DFT results

When a (110) slab of tetragonal VTaC2 (P4/mmm) (4.4 Å slab) is calculated with r²SCAN, the mean density of states in a window of roughly ±0.2 eV centred on EF is 0.463 states/eV per atom.
When a (001) slab of B20 RhSn (7.6 Å slab) is calculated with PW91, the mean density of states in a window of roughly ±0.2 eV centred on EF is 0.600 states/eV per atom.